Computed values

| Compound | Space group | Theory | Result |
|---|---|---|---|
| germanium triphosphide | R3̄m, rhombohedral | r²SCAN+rVV10 | density 3.86 g/cm^3; energy above the convex hull of competing phases 16 meV per atom; atomization energy per atom 3.67 eV atom⁻¹; total DOS at the Fermi energy 0.20 per eV per atom |
| Ba5Nb16O23F2 | I4/mmm | r²SCAN | net magnetic moment μ 0.00 μB per atom |
| NbKTe₂(101̄) surface | P2₁/m, monoclinic | r²SCAN+rVV10 | surface energy σ 0.30 J m-2 |
| LiAg3HfTe4 | P-43m | HSE06 with spin-orbit coupling | calculated E_gap 2.19 eV |